Crystal; Symmetry; System; Theory; Mean nearest-neighbour distance [Å]; Height difference between the highest and lowest nuclei in the film [Å]; Shortest interatomic contact [Å]
VO2(R); -; (0 0 1) surface plane, slab thickness = 4.1 Å; LDA; 1.801; 2.635; 1.796
(0 1 0) orthorhombic ZnAs surface; -; slab thickness = 7.3 Å; PBE; 2.462; 5.272; 2.427
(0 1 0) ThReB4 surface; No. 65; slab thickness = 14.3 Å; r2SCAN; 2.027; 13.35; 1.698
(0 1 0) TaNbAsP surface; No. 7; slab thickness = 9.6 Å; r2SCAN; 2.508; 8.803; 2.392